1. gaseous YMe2(OH)⁺, doublet, cation of: hydroxodimethylyttrium: ωB97X-D3(BJ) max Hirshfeld ρ_spin on one CH₃ ligand 0.85, Hirshfeld spin on the coordinated OH group 0.00
2. gaseous AlMe3(AsH3)⁺, doublet, cation of: (arsine)trimethylaluminium: ωB97X-D3(BJ) max Hirshfeld ρ_spin on one CH₃ ligand 0.76, Hirshfeld spin population on the arsine ligand 0.01
3. gaseous InMe2(OSiH3)⁺, doublet, cation of: dimethyl(siloxo)indium: ωB97X-D3(BJ) max Hirshfeld ρ_spin on one CH₃ ligand 0.74, Hirshfeld spin population on the siloxo ligand 0.06
4. gaseous InMe3(C2H4)⁺, doublet, cation of: (ethylene)trimethylindium: ωB97X-D3(BJ) max Hirshfeld ρ_spin on one CH₃ ligand 0.79, Hirshfeld spin population on the ethylene ligand 0.01
5. gaseous AlMe2(OtBu)⁺, doublet, cation of: (tert-butoxo)dimethylaluminium: ωB97X-D3(BJ) max Hirshfeld ρ_spin on one CH₃ ligand 0.68, Hirshfeld spin population on the tert-butoxide ligand 0.07
6. gaseous InMe2F⁺, doublet, cation of: fluorodimethylindium: ωB97X-D3(BJ) max Hirshfeld ρ_spin on one CH₃ ligand 0.73, F Hirshfeld spin population 0.04
7. gaseous InMe2(hfac)⁺, doublet, cation of: (hexafluoroacetylacetonato)dimethylindium: ωB97X-D3(BJ) max Hirshfeld ρ_spin on one CH₃ ligand 0.74, Hirshfeld spin population on the hexafluoroacetylacetonato ligand 0.04
8. gaseous SnMe3I⁻, doublet, anion of: iodotrimethyltin: ωB97X-D3(BJ) max Hirshfeld ρ_spin on one CH₃ ligand 0.16, I Hirshfeld spin population 0.23
9. gaseous InMe2Cl⁺, doublet, cation of: chlorodimethylindium: ωB97X-D3(BJ) max Hirshfeld ρ_spin on one CH₃ ligand 0.74, Cl Hirshfeld spin population 0.05
10. gaseous SnMe3(OCH2CF3)⁻, doublet, anion of: trimethyl(2,2,2-trifluoroethoxo)tin: ωB97X-D3(BJ) (remark: the ion is at best metastable) max Hirshfeld ρ_spin on one CH₃ ligand 0.21, Hirshfeld spin population on the 2,2,2-trifluoroethoxo ligand 0.17
11. gaseous SiMe3(OiPr)⁺, doublet, cation of: isopropoxytrimethylsilane: ωB97X-D3(BJ) max Hirshfeld ρ_spin on one CH₃ ligand 0.61, net spin on the OCH(CH₃)₂ ligand by Hirshfeld partitioning 0.17
12. gaseous SnMe2Cl2⁺, doublet, cation of: dichlorodimethyltin: ωB97X-D3(BJ) max Hirshfeld ρ_spin on one CH₃ ligand 0.67, Hirshfeld Nα − Nβ for each Cl atom 0.06